Calculated properties

Calculations on Mg4CdTe5 (P3m1) with PET-MAD-S 1.6 (machine-learned potential) yield a formation enthalpy of -0.98 eV atom⁻¹.
With rev-vdW-DF2, we obtain for VPt2Se3Te3 (P31m) a formation enthalpy of -0.35 eV atom⁻¹.
With rMS-RPBEl, we obtain for SrCaBi6 (Amm2) (remark: doubtful: it includes the strain energy of another functional's geometry) a formation enthalpy of -0.43 eV atom⁻¹.
Calculations on Ga2Al2P3Sb (R3m) with HSE (remark: doubtful: it includes the strain energy of another functional's geometry) yield a formation enthalpy of -0.45 eV atom⁻¹.
With r²SCAN, we obtain for Zr3TiHf2Ge4 (Amm2) a formation enthalpy of -0.81 eV atom⁻¹.
With r2SCAN+rVV10, we obtain for SnMo2S8 (C2/m) a formation enthalpy of -0.35 eV atom⁻¹.
With GGA-PBEsol, we obtain for YFeC2 (Cc) a formation enthalpy of -0.36 eV atom⁻¹.
As measured, AgGaS2 (I-42d) has a formation enthalpy of -302.8 kJ/mol (298 K, EMF). Calculations on silver gallium sulfide (P3m1) with WC yield a formation enthalpy of -0.42 eV atom⁻¹.